## As$_2$CaFe$_2$O$_{10}$ (C2/m)
r2SCAN+U shifted to the HSE06 gap results
computed absorption threshold measured from the band-gap energy: 0.15 eV
E$_{onset}$ (direct absorption, α = 10/μm): 2.51 eV
α at 589 nm (direct transitions only): 0.00 per μm
ideal PCE at 0.5 μm absorber thickness (direct transitions only): 18.5 %

## Li3TbDy2Se6 (C2/m)
r2SCAN shifted to the HSE06 gap results
remark: 4f levels left out
computed absorption threshold measured from the band-gap energy: 1.14 eV
E$_{onset}$ (direct absorption, α = 10/μm): 3.52 eV
α at 589 nm (direct transitions only): 0.00 per μm
ideal PCE at 0.5 μm absorber thickness (direct transitions only): 0.9 %

## LaNp$_2$S$_6$Tl$_3$ (C2/m)
r2SCAN+rVV10 shifted to the HSE06 gap results
computed absorption threshold measured from the band-gap energy: 0.07 eV
E$_{onset}$ (direct absorption, α = 10/μm): 2.36 eV
α at 589 nm (direct transitions only): 0.00 per μm
ideal PCE at 0.5 μm absorber thickness (direct transitions only): 16.0 %

## HfPaSe$_4$ (C2/m)
r2SCAN+rVV10 shifted to the HSE06 gap results
computed absorption threshold measured from the band-gap energy: 0.03 eV
E$_{onset}$ (direct absorption, α = 10/μm): 1.69 eV
α at 589 nm (direct transitions only): 3.5 per μm
ideal PCE at 0.5 μm absorber thickness (direct transitions only): 29.7 %

## LiN$_4$Sc$_2$Ta (Fmm2)
r2SCAN shifted to the HSE06 gap results
computed absorption threshold measured from the band-gap energy: 0.69 eV
E$_{onset}$ (direct absorption, α = 10/μm): 2.98 eV
α at 589 nm (direct transitions only): 1.1 per μm
ideal PCE at 0.5 μm absorber thickness (direct transitions only): 13.0 %

## Ag$_2$Cs$_2$PaTe$_4$ (C2/m)
r2SCAN+rVV10 shifted to the HSE06 gap results
computed absorption threshold measured from the band-gap energy: 0.70 eV
E$_{onset}$ (direct absorption, α = 10/μm): 2.79 eV
α at 589 nm (direct transitions only): 1.4 per μm
ideal PCE at 0.5 μm absorber thickness (direct transitions only): 17.0 %

## BiLi4Cs2As (#25)
r2SCAN shifted to the HSE06 gap + SOC results
computed absorption threshold measured from the band-gap energy: 0.60 eV
E$_{onset}$ (direct absorption, α = 10/μm): 2.23 eV
α at 589 nm (direct transitions only): 8.2 per μm
ideal PCE at 0.5 μm absorber thickness (direct transitions only): 18.8 %

## As$_4$CaMg$_5$ (P$\bar{3}$m1)
r2SCAN shifted to the HSE06 gap results
computed absorption threshold measured from the band-gap energy: 0.61 eV
E$_{onset}$ (direct absorption, α = 10/μm): 2.79 eV
α at 589 nm (direct transitions only): 0.59 per μm
ideal PCE at 0.5 μm absorber thickness (direct transitions only): 13.7 %

## BaBi$_2$Mg$_2$ (Fddd)
r2SCAN+rVV10 shifted to the HSE06 gap results
computed absorption threshold measured from the band-gap energy: 0.49 eV
E$_{onset}$ (direct absorption, α = 10/μm): 1.88 eV
α at 589 nm (direct transitions only): 21 per μm
ideal PCE at 0.5 μm absorber thickness (direct transitions only): 17.3 %

## AgTiPS5 (P-1)
r2SCAN+rVV10 shifted to the HSE06 gap results
computed absorption threshold measured from the band-gap energy: 0.20 eV
E$_{onset}$ (direct absorption, α = 10/μm): 2.17 eV
α at 589 nm (direct transitions only): 6.8 per μm
ideal PCE at 0.5 μm absorber thickness (direct transitions only): 23.0 %

## Cs$_2$F$_5$Pd (P4/mmm)
r2SCAN shifted to the HSE06 gap results
computed absorption threshold measured from the band-gap energy: 0.01 eV
E$_{onset}$ (direct absorption, α = 10/μm): 3.01 eV
α at 589 nm (direct transitions only): 0.00 per μm
ideal PCE at 0.5 μm absorber thickness (direct transitions only): 4.4 %

## Rb2Cd2Te2S (C2/m)
r2SCAN+rVV10 shifted to the HSE06 gap results
computed absorption threshold measured from the band-gap energy: 0.10 eV
E$_{onset}$ (direct absorption, α = 10/μm): 2.88 eV
α at 589 nm (direct transitions only): 0.00 per μm
ideal PCE at 0.5 μm absorber thickness (direct transitions only): 11.9 %

## Ag$_2$Cl$_8$NaRh (P$\bar{1}$)
r2SCAN+rVV10 shifted to the HSE06 gap results
computed absorption threshold measured from the band-gap energy: 0.11 eV
E$_{onset}$ (direct absorption, α = 10/μm): 1.49 eV
α at 589 nm (direct transitions only): 17 per μm
ideal PCE at 0.5 μm absorber thickness (direct transitions only): 29.2 %

## Cl$_3$HoSm (C2/m)
r2SCAN+rVV10 shifted to the HSE06 gap results
remark: 4f levels left out
computed absorption threshold measured from the band-gap energy: 0.15 eV
E$_{onset}$ (direct absorption, α = 10/μm): 1.48 eV
ideal PCE at 0.5 μm absorber thickness (direct transitions only): 28.5 %

## AsBa$_2$GaTe$_5$ (Pnma)
r2SCAN+rVV10 shifted to the HSE06 gap results
computed absorption threshold measured from the band-gap energy: 0.19 eV
E$_{onset}$ (direct absorption, α = 10/μm): 2.11 eV
α at 589 nm (direct transitions only): 9.9 per μm
ideal PCE at 0.5 μm absorber thickness (direct transitions only): 23.5 %

## PdPtS$_2$ (Pmmm)
r2SCAN shifted to the HSE06 gap results
computed absorption threshold measured from the band-gap energy: 0.30 eV
E$_{onset}$ (direct absorption, α = 10/μm): 1.97 eV
ideal PCE at 0.5 μm absorber thickness (direct transitions only): 22.4 %

## NaTi4O8 (P-1)
r2SCAN+U shifted to the HSE06 gap results
computed absorption threshold measured from the band-gap energy: 0.03 eV
E$_{onset}$ (direct absorption, α = 10/μm): 1.19 eV
α at 589 nm (direct transitions only): 9.9 per μm
ideal PCE at 0.5 μm absorber thickness (direct transitions only): 30.2 %

## CaRbS$_4$V (P2$_1$/m)
r2SCAN+rVV10 shifted to the HSE06 gap results
computed absorption threshold measured from the band-gap energy: 0.36 eV
E$_{onset}$ (direct absorption, α = 10/μm): 2.77 eV
α at 589 nm (direct transitions only): 0.00 per μm
ideal PCE at 0.5 μm absorber thickness (direct transitions only): 8.0 %

## CrO$_3$Tl (Pnma)
r2SCAN+U shifted to the HSE06 gap results
computed absorption threshold measured from the band-gap energy: 0.69 eV
E$_{onset}$ (direct absorption, α = 10/μm): 2.94 eV
α at 589 nm (direct transitions only): 1.1 per μm
ideal PCE at 0.5 μm absorber thickness (direct transitions only): 14.7 %

## O$_8$SnTaTi$_2$ (Cmmm)
r2SCAN+U shifted to the HSE06 gap results
computed absorption threshold measured from the band-gap energy: 0.00 eV
E$_{onset}$ (direct absorption, α = 10/μm): 1.20 eV
ideal PCE at 0.5 μm absorber thickness (direct transitions only): 31.6 %

## BrCeCl$_3$ (C2/m)
r2SCAN+rVV10 shifted to the HSE06 gap results
computed absorption threshold measured from the band-gap energy: 0.16 eV
E$_{onset}$ (direct absorption, α = 10/μm): 2.11 eV
α at 589 nm (direct transitions only): 9.7 per μm
ideal PCE at 0.5 μm absorber thickness (direct transitions only): 22.8 %

## C$_{12}$H$_{10}$N$_2$PtS$_2$ (C2/c)
r2SCAN+rVV10 shifted to the HSE06 gap results
computed absorption threshold measured from the band-gap energy: 0.06 eV
E$_{onset}$ (direct absorption, α = 10/μm): 1.63 eV
α at 589 nm (direct transitions only): 0.00 per μm
ideal PCE at 0.5 μm absorber thickness (direct transitions only): 22.2 %

## AgBaBiSe$_3$ (P2$_1$/m)
r2SCAN shifted to the HSE06 gap + SOC results
computed absorption threshold measured from the band-gap energy: 0.39 eV
E$_{onset}$ (direct absorption, α = 10/μm): 2.11 eV
α at 589 nm (direct transitions only): 9.9 per μm
ideal PCE at 0.5 μm absorber thickness (direct transitions only): 22.9 %

## Cs$_2$SbTl (Imm2)
r2SCAN+rVV10 shifted to the HSE06 gap results
computed absorption threshold measured from the band-gap energy: 0.46 eV
E$_{onset}$ (direct absorption, α = 10/μm): 1.39 eV
α at 589 nm (direct transitions only): 25 per μm
ideal PCE at 0.5 μm absorber thickness (direct transitions only): 8.4 %